First-principles data

Ca-deficient perovskite CaTiO3 with 1 Ca-site vacancy and 1 Ca-site Ti per 8 f.u., most stable of the configurations tested, unstressed by r²SCAN+rVV10 (remark: not checked against measurements) => energy relative to 0.75 perovskite CaTiO3 + 0.375 rutile TiO2 201.5 meV per formula unit